First-principles data

With DFT-r2SCAN, we obtain for amorphous SiO2–CaO (77 mol% SiO2, 23 mol% CaO) (remark: a learned potential made the glass) a DC dielectric constant of 5.93.
With DFT-r2SCAN, we obtain for amorphous La2O3–Al2O3 (66 mol% La2O3, 34 mol% Al2O3) (remark: a learned potential made the glass) a DC dielectric constant of 21.0.